First-principles data

* Ba2NbO4 (space group I4/mmm): r2SCAN lowest principal plasma energy 0.47 eV, Ep,mid/Ep,max of the three principal plasma energies 1, α_sol (flat surface) 70 %, luminous transmittance in daylight (10 nm film) 96 %, plasmonic FOM (−Re ε/Im ε) at 633 nm 0.00, 633 nm reflectivity 5 %
* InSbSe (space group Pm): G0W0 with spin-orbit coupling computed bandgap energy 1.57 eV